Q: What does HSE06 on r²SCAN geometries give for a Zn atom (bonded to 4 O; 3.63 Å from the defect) at an O vacancy (charge +2; the missing O was bonded to 2 In and 2 Zn; nearest metals In at 2.2 Å, Zn at 2.2 Å, In at 2.3 Å, Zn at 2.8 Å and Zn at 3.4 Å) in amorphous In-Zn oxide (In:Zn = 1:2) (remark: such values missed their lab check; a learned potential made the glass)?
A: The QCC C_Q for Zn-67 is 15.4 MHz.

Q: What does LAK on r²SCAN geometries give for a Zn atom (bonded to 4 O and 1 H; to 4 O without the defect; 2.08 Å from the defect) at an O vacancy with one H 3.6 Å away (charge -1; as H on metal; the missing O was bonded to 1 Ga and 3 Zn; the metals nearest to the vacant site are Zn at 1.2 Å, Ga at 1.6 Å, Zn at 2.4 Å, Ga at 3.0 Å and Ga at 3.5 Å) in amorphous In-Ga-Zn oxide (In:Ga:Zn = 1:3:2) (remark: such values missed their lab check; a learned potential made the glass; metals trap two of the electrons, and in HSE06 such forms are almost never as stable as charge +1)?
A: The QCC C_Q for Zn-67 is 28.1 MHz.

Task: estimate the HSE06 on r²SCAN geometries result for a Zn atom (bonded to 4 O; to 5 O without the defect; 3.95 Å from the defect) at an O vacancy holding two H (charge +2; as one H on metal and a hydroxyl; the missing O was bonded to 2 Ga and 1 Zn; nearest metals Ga at 1.7 Å, Zn at 2.0 Å, Ga at 2.9 Å, Zn at 3.0 Å and Ga at 3.3 Å) in amorphous Ga-Zn oxide (Ga:Zn = 1:5) (remark: such values missed their lab check; a learned potential made the glass).
Answer: QCC C_Q for Zn-67 -24.1 MHz

Q: What does HSE06 on r²SCAN geometries give for a Zn atom (with a share of the trapped electrons; neighbours O at 1.95, 2.00 and 2.15 Å; nearest metal In at 2.72 Å; 1.75 Å from the defect) at an O vacancy (charge 0; the missing O was bonded to 2 In and 2 Zn; nearest metals In at 1.5 Å, Zn at 1.8 Å, Zn at 2.2 Å, Ga at 3.0 Å and In at 3.1 Å) in amorphous In-Ga-Zn oxide (In:Ga:Zn = 1:1:4) (remark: such values missed their lab check; a learned potential made the glass)?
A: The QCC C_Q for Zn-67 is 17.5 MHz and the quadrupole asymmetry parameter η is 0.06.

Q: What does LAK on r²SCAN geometries give for a Zn atom (bonded to 4 O; 3.48 Å from the defect) at an O vacancy (charge +2; the missing O was bonded to 3 In and 1 Zn; nearest metals In at 2.3 Å, In at 2.3 Å, In at 2.4 Å, Zn at 2.8 Å and Zn at 3.3 Å) in a-InGaZnO (In:Ga:Zn = 2:1:3) (remark: such values missed their lab check; a learned potential made the glass)?
A: The QCC C_Q for Zn-67 is 11.4 MHz.

Q: What does r2SCAN give for a Zn atom (bonded to 4 O; 3.68 Å from the defect) at interstitial H (charge -1; as H on metal; nearest metals Zn at 1.6 Å, Zn at 1.7 Å, Ga at 2.8 Å, Ga at 3.3 Å and Zn at 3.4 Å) in Ga-Zn-O in the amorphous phase (Ga:Zn at. ratio 1:1) (remark: such values missed their lab check; a learned potential made the glass; usually not the lowest form at this charge; includes a lasting rearrangement of the glass)?
A: The QCC C_Q for Zn-67 is 24.4 MHz and the quadrupole asymmetry parameter η is 0.57.

Task: estimate the LAK on r²SCAN geometries result for a Zn atom (bonded to 5 O; 2.48 Å from the defect) at interstitial H (charge +1; as a hydroxyl; nearest metals Zn at 2.5 Å, In at 2.7 Å, Zn at 2.7 Å, In at 2.8 Å and Ga at 3.1 Å) in a-InGaZnO (In:Ga:Zn = 2:3:1) (remark: such values missed their lab check; a learned potential made the glass; includes a lasting rearrangement of the glass).
Answer: QCC C_Q for Zn-67 12.3 MHz

Q: What does LAK on r²SCAN geometries give for a Zn atom (bonded to 4 O; 3.63 Å from the defect) at an O vacancy (charge 0; the missing O was bonded to 3 Ga; nearest metals Ga at 1.6 Å, Ga at 1.7 Å, Zn at 3.4 Å, Zn at 3.4 Å and Ga at 3.5 Å) in Ga-Zn-O in the amorphous phase (Ga:Zn at. ratio 2:1) (remark: such values missed their lab check; a learned potential made the glass; includes a lasting rearrangement of the glass)?
A: The QCC C_Q for Zn-67 is 19.4 MHz.

Task: estimate the HSE06 on r²SCAN geometries result for a Zn atom (bonded to 4 O at 1.96 to 2.15 Å) in In-Zn-O in the amorphous phase (In:Zn at. ratio 1:3) (pristine, quenched model 6) (remark: such values missed their lab check; a learned potential made the glass).
Answer: QCC C_Q for Zn-67 38.1 MHz

Task: estimate the LAK on r²SCAN geometries result for a Zn atom (bonded to 4 O; 2.56 Å from the defect) at an O vacancy with one H 4.1 Å away (charge +1; as H on metal; the missing O was bonded to 2 Ga and 1 Zn; the metals nearest to the vacant site are Zn at 2.0 Å, Ga at 2.5 Å, Ga at 3.3 Å, In at 3.6 Å and In at 3.7 Å) in amorphous InGaZnO4 of low density (4.75 g/cm³) (remark: such values missed their lab check; a learned potential made the glass; includes a lasting rearrangement of the glass).
Answer: QCC C_Q for Zn-67 29.8 MHz

Q: What does HSE06 on r²SCAN geometries give for a Zn atom (bonded to 4 O at 1.92 to 2.11 Å) (the higher in coupling of 2 such) in a-InGaZnO (In:Ga:Zn = 1:3:6) (pristine, quenched model 7) (remark: such values missed their lab check; a learned potential made the glass)?
A: The QCC C_Q for Zn-67 is 29.1 MHz.

Q: What does HSE06 on r²SCAN geometries give for a Zn atom (bonded to 4 O at 1.98 to 2.13 Å) in In-Zn-O in the amorphous phase (In:Zn at. ratio 1:5) (pristine, quenched model 5) (remark: such values missed their lab check; a learned potential made the glass)?
A: The QCC C_Q for Zn-67 is 12.0 MHz.

Q: What does r2SCAN give for a Zn atom (bonded to 3 O; 3.28 Å from the defect) at an O vacancy (charge +2; the missing O was bonded to 1 Ga and 3 Zn; nearest metals Zn at 2.3 Å, Zn at 2.8 Å, Zn at 3.3 Å, Zn at 3.3 Å and Zn at 3.6 Å) in amorphous Ga-Zn oxide (Ga:Zn = 1:2) (remark: such values missed their lab check; a learned potential made the glass; includes a lasting rearrangement of the glass)?
A: The QCC C_Q for Zn-67 is 55.5 MHz and the quadrupole asymmetry parameter η is 0.37.

Q: What does LAK on r²SCAN geometries give for a Zn atom (bonded to 4 O; 3.37 Å from the defect) at interstitial H (charge -1; as a hydroxyl; nearest metals In at 2.6 Å, In at 3.0 Å, In at 3.0 Å, In at 3.3 Å and In at 3.3 Å) in In-Zn-O in the amorphous phase (In:Zn at. ratio 5:1) (remark: such values missed their lab check; a learned potential made the glass; the structure isn't a minimum in HSE06; it may ionize in a larger cell; metals trap two of the electrons, and in HSE06 such forms are almost never as stable as charge +1; includes a lasting rearrangement of the glass)?
A: The QCC C_Q for Zn-67 is -22.0 MHz.

Q: What does HSE06 on r²SCAN geometries give for a Zn atom (bonded to 5 O at 1.96 to 2.32 Å) in a-InGaZnO (In:Ga:Zn = 2:1:1) (pristine, quenched model 8) (remark: such values missed their lab check; a learned potential made the glass)?
A: The QCC C_Q for Zn-67 is 29.9 MHz.

Task: estimate the HSE06 on r²SCAN geometries result for a Zn atom (bonded to 4 O; to 5 O without the defect; 3.86 Å from the defect) at an O vacancy holding one H (charge +1; as H on metal; the missing O was bonded to 3 Ga; nearest metals Ga at 1.7 Å, Ga at 2.7 Å, Ga at 2.8 Å, Ga at 3.1 Å and Ga at 3.4 Å) in amorphous Ga-Zn oxide (Ga:Zn = 5:1) (remark: such values missed their lab check; a learned potential made the glass).
Answer: QCC C_Q for Zn-67 39.2 MHz

Task: estimate the LAK on r²SCAN geometries result for a Zn atom (bonded to 5 O; 3.70 Å from the defect) at interstitial H (charge -1; as a hydroxyl; nearest metals Ga at 2.5 Å, Ga at 2.6 Å, In at 2.8 Å, Ga at 2.8 Å and Ga at 3.6 Å) in a-InGaZnO (In:Ga:Zn = 1:4:1) (remark: such values missed their lab check; a learned potential made the glass; metals trap two of the electrons, and in HSE06 such forms are almost never as stable as charge +1).
Answer: QCC C_Q for Zn-67 -17.6 MHz

Q: What does LAK on r²SCAN geometries give for a Zn atom (bonded to 4 O; 3.31 Å from the defect) at an O vacancy holding two H (charge 0; as two H on metals; the missing O was bonded to 4 Zn; nearest metals Zn at 1.9 Å, Zn at 1.9 Å, Zn at 1.9 Å, Zn at 2.2 Å and Ga at 3.5 Å) in a-InGaZnO (In:Ga:Zn = 5:1:6) (remark: such values missed their lab check; a learned potential made the glass)?
A: The QCC C_Q for Zn-67 is 20.9 MHz.

Q: What does HSE06 on r²SCAN geometries give for a Zn atom (bonded to 3 O; to 4 O without the defect; 2.01 Å from the defect) at an O vacancy (charge 0; the missing O was bonded to 2 In and 1 Zn; nearest metals In at 1.8 Å, Zn at 2.0 Å, In at 2.1 Å, In at 3.5 Å and Ga at 3.5 Å) in a-InGaZnO (In:Ga:Zn = 4:2:3) (remark: such values missed their lab check; a learned potential made the glass)?
A: The QCC C_Q for Zn-67 is 48.1 MHz.

Task: estimate the LAK on r²SCAN geometries result for a Zn atom (bonded to 4 O; 2.94 Å from the defect) at an O vacancy with one H 3.8 Å away (charge -1; as H on metal; the missing O was bonded to 3 In and 1 Zn; the metals nearest to the vacant site are Zn at 1.8 Å, In at 1.8 Å, In at 2.2 Å, Zn at 2.9 Å and In at 3.2 Å) in amorphous In-Zn oxide (In:Zn = 2:1) (remark: such values missed their lab check; a learned potential made the glass; it may ionize in a larger cell; metals trap two of the electrons, and in HSE06 such forms are almost never as stable as charge +1).
Answer: QCC C_Q for Zn-67 22.0 MHz

Task: estimate the LAK on r²SCAN geometries result for a Zn atom (bonded to 4 O; 3.90 Å from the defect) at an O vacancy with one H 3.0 Å away (charge -1; as H on metal; the missing O was bonded to 1 Ga and 2 Zn; the metals nearest to the vacant site are Ga at 1.6 Å, Zn at 1.7 Å, Zn at 2.0 Å, Zn at 3.0 Å and Zn at 3.2 Å) in a-InGaZnO (In:Ga:Zn = 5:1:3) (remark: such values missed their lab check; a learned potential made the glass; it may ionize in a larger cell; metals trap two of the electrons, and in HSE06 such forms are almost never as stable as charge +1).
Answer: QCC C_Q for Zn-67 23.2 MHz

Q: What does r2SCAN give for a Zn atom (bonded to 5 O; 3.39 Å from the defect) at an O vacancy (charge +2; the missing O was bonded to 2 In and 1 Zn; nearest metals In at 2.3 Å, Zn at 2.4 Å, In at 2.6 Å, Zn at 2.9 Å and In at 3.1 Å) in amorphous In-Ga-Zn oxide (In:Ga:Zn = 4:1:1) (remark: such values missed their lab check; a learned potential made the glass)?
A: The QCC C_Q for Zn-67 is 9.3 MHz and the quadrupole asymmetry parameter η is 0.81.

Q: What does r2SCAN give for a Zn atom (bonded to 4 O at 1.97 to 2.01 Å) in a-InGaZnO (In:Ga:Zn = 3:2:1) (pristine, quenched model 7) (remark: such values missed their lab check; a learned potential made the glass; the sign means little, as η is near 1)?
A: The QCC C_Q for Zn-67 is 16.3 MHz and the quadrupole asymmetry parameter η is 0.95.

Q: What does HSE06 on r²SCAN geometries give for a Zn atom (with a share of the trapped electrons; neighbours O at 1.99, 2.02 and 2.13 Å; nearest metal Zn at 2.50 Å; 1.62 Å from the defect) at an O vacancy (charge 0; the missing O was bonded to 1 In and 2 Zn; nearest metals Zn at 1.6 Å, Zn at 1.6 Å, In at 2.1 Å, Zn at 2.8 Å and In at 3.0 Å) in a-InGaZnO (In:Ga:Zn = 1:1:2) (remark: such values missed their lab check; a learned potential made the glass)?
A: The QCC C_Q for Zn-67 is 15.0 MHz and the quadrupole asymmetry parameter η is 0.71.

Q: What does HSE06 on r²SCAN geometries give for a Zn atom (bonded to 3 O; to 4 O without the defect; 2.32 Å from the defect) at an O vacancy (charge 0; the missing O was bonded to 1 In and 2 Zn; nearest metals Zn at 1.7 Å, In at 1.8 Å, Zn at 2.3 Å, Zn at 3.4 Å and Zn at 3.5 Å) in In-Zn-O in the amorphous phase (In:Zn at. ratio 1:1) (remark: such values missed their lab check; a learned potential made the glass; the structure isn't a minimum in HSE06)?
A: The QCC C_Q for Zn-67 is 45.4 MHz.